Simulation summary

orthorhombic BaRh2Si2 in Fddd, orthorhombic; r²SCAN; formation enthalpy: -0.9 eV per atom
tetragonal BaRuIrP2 in I-4m2, tetragonal; r²SCAN; stiffness coefficient c11: 240 GPa; stiffness coefficient c12: 93.6 GPa; stiffness coefficient c13: 53.0 GPa; stiffness coefficient c33: 129 GPa; stiffness coefficient c44: 31.0 GPa; stiffness coefficient c66: 125 GPa
Zr2Ru3In in P4/mmm; r²SCAN; interband imaginary permittivity ε″ at 0.5 eV: 23; interband imaginary permittivity ε″ at 0.75 eV: 9.5; interband imaginary permittivity ε″ at 1 eV: 12; interband imaginary permittivity ε″ at 1.25 eV: 16; interband imaginary permittivity ε″ at 1.5 eV: 18; interband imaginary permittivity ε″ at 2 eV: 20
GdYZn2As2O2 in P4mm; r2SCAN shifted to the HSE06 gap; RI (long-wavelength limit): 3.02; optical dielectric constant: 9.10; refractive index n (λ = 589 nm): 3.41; long-wavelength birefringence: 0.172; 589 nm birefringence: 0.336; photon energy hν at the 1 per micron onset of direct absorption: 2.33 eV
Hf6NiGa2 in P-62m; r²SCAN; color coordinate L*: 78; a* coordinate in CIELAB color space: -1; b* (CIELAB color): 0.00; chroma (C*ab): 1
Ba2CaPd in Pnna; r²SCAN; ρλ figure of merit along the worst transport axis: 113 ×10⁻¹⁶ Ω m²
Au6Zn2In in C2/m; r²SCAN; N(EF) including spin-orbit coupling: 0.29 per eV per atom
HfTiCSe in P-3m1; r²SCAN; size of the Ti NMR quadrupolar coupling CQ: 8.41 MHz; highest-frequency Ti NQR line: 1.80 MHz; electric field gradient Vzz at Se: 7.85 ×10²¹ V/m²; selenium electric field gradient (EFG) asymmetry parameter: 0.00